When the (0001) surface of Ba2MnB6O12 (R-3) (ending in Ba over B3O6) is calculated with r2SCAN+U, the direction-averaged surface stress (tensile positive) is 0.0 N/m.